Computed values

| Formula | Space group | System | Functional | Remark | Result |
|---|---|---|---|---|---|
| holmium scandium oxide (Ho3ScO6) | #206 | treated as non-magnetic | r2SCAN meta-GGA | 4f levels left out | calculated minimum vertical gap between the valence and conduction bands 4.36 eV |
| BeGeAsP | Cc | (110) surface | r2SCAN+rVV10 | - | surface energy γ 1.21 J/m2 |